First-principles data

| crystal | space group | functional | mean electron mass [electron masses] |
|---|---|---|---|
| HfSn2GeO8 | Cmmm | LAK | 0.31 |
| Al2S2Se | I4_1md | PBEsol | 0.35 |